Simulation summary

Within DFT-r2SCAN, Sn replacing Ca (SnCa) in α-CaF2 is found to have a distance from the Sn atom to its nearest neighbour, F (charge +2) of 2.11 Å, a displacement of the Sn atom from the lattice site (charge +2) of 0.02 Å, a distance from the Sn atom to its nearest neighbour, F (charge -2) of 2.45 Å, a displacement of the Sn atom from the lattice site (charge -2) of 0.35 Å, a distance from the Sn atom to its nearest neighbour, F (charge -3) of 2.42 Å and a displacement of the Sn atom from the lattice site (charge -3) of 0.84 Å.